Computed values

Task: estimate the PBEsol result for the (001) surface plane of TiZnO3 (P-1) (slab thickness = 10.0 Å).
Answer: electron affinity 4.38 eV

Q: What does PBEsol give for the (100) surface plane of GaB2P3 (Imm2) (slab thickness = 10.1 Å)?
A: The electron affinity is 4.88 eV.